Ta2WIr (space group P4/mmm) by DFT-r2SCAN (remark: without LO-TO splitting) => ω_max(Γ) 193 cm⁻¹
α-AlF3 (space group R-3c), +3% biaxial strain in the (0001) plane by DFT-PBEsol (remark: without LO-TO splitting) => ω_max(Γ) 701 cm⁻¹